Simulation summary

| formula | symmetry | theory | formation energy [eV/atom] |
|---|---|---|---|
| strontium titanium nickel antimonide (SrTiNi2Sb2) | R3m | DFT (PBE) | -0.60 |